Calculations on magnesium titanium oxide (MgTiO3) [#99] (at 5 GPa) with GW (G0W0@PBE) yield a calculated band-gap energy of 4.34 eV. Experiment gives MgTiO3 (geikielite, R-3) at ambient pressure a band gap of 3.7 eV.
Calculations on ZnSnF6 [Pm] (+2% biaxial strain in the (100) plane) with r²SCAN+D3(BJ)-ATM yield a calculated band-gap energy of 2.48 eV.